DFT results

FeMnCaP2 (I-4m2)
functional: DFT-r2SCAN
formation energy from the elements: -0.79 eV/atom

Pt2IrB2 (C2/m)
functional: DFT-r2SCAN
formation energy from the elements: -0.20 eV/atom

AlNbRu2 (P4/mmm)
functional: DFT-r2SCAN
formation energy from the elements: -0.67 eV/atom

SmNaK2Cl6 (P2_1/c)
functional: r2SCAN+rVV10
formation energy from the elements: -2.46 eV/atom

Sc3WO7 (C2221)
functional: r2SCAN+U
formation energy from the elements: -3.31 eV/atom

AgRb3Cs2Cl6 (C2/m)
functional: r2SCAN+rVV10
formation energy from the elements: -1.97 eV/atom

CaRuBO5 (C2/c)
functional: DFT-r2SCAN
formation energy from the elements: -2.15 eV/atom

MnIn3Cl5 (I4/mcm)
functional: r2SCAN+U+rVV10
formation energy from the elements: -1.14 eV/atom

GaZnPd6Ba2 (C2/m)
functional: DFT-r2SCAN
formation energy from the elements: -0.60 eV/atom

RbB3N2H12 (P2_1/c)
functional: DFT-r2SCAN
formation energy from the elements: -0.41 eV/atom

InTm2 (P6_3/mmc)
functional: DFT-r2SCAN
formation energy from the elements: -0.47 eV/atom

CoTiLiGe (F-43m)
functional: DFT-r2SCAN
formation energy from the elements: -0.51 eV/atom

In3NiSr3Ge2 (P-62m)
functional: DFT-r2SCAN
formation energy from the elements: -0.51 eV/atom

GaZn3Ca4 (R-3m)
functional: DFT-r2SCAN
formation energy from the elements: -0.30 eV/atom

InZnTi4N2 (P-6m2)
functional: DFT-r2SCAN
formation energy from the elements: -1.18 eV/atom

PuAgCsBr5 (C2/c)
functional: r2SCAN+rVV10
formation energy from the elements: -1.56 eV/atom